DFT results

According to r2SCAN+rVV10, hexagonal SiP (space group P63mc) (remark: doubtful: it includes the strain energy of another functional's geometry) has a relative energy vs. the Cmc21 polymorph of 234.3 meV atom⁻¹.

According to rev-vdW-DF2, HBr (space group I4mm) has a relative energy vs. the Cmc21 polymorph of 42.12 meV atom⁻¹.

According to DFT (r2SCAN), cubic SiSe (space group F-43m) (remark: doubtful: it includes the strain energy of another functional's geometry) has a relative energy vs. the Cmc21 polymorph of 855.4 meV atom⁻¹.

At the RPA@r2SCAN level, orthorhombic SiTe (space group Cmc21) (initialized in the P21 phase) shows a relative energy vs. the Cmc21 polymorph of 0.020 meV atom⁻¹.

According to PBEsol+SOC, monoclinic MoP2 (space group C2/m) (remark: doubtful: it includes the strain energy of another functional's geometry) has a relative energy vs. the Cmc21 polymorph of 16.07 meV atom⁻¹.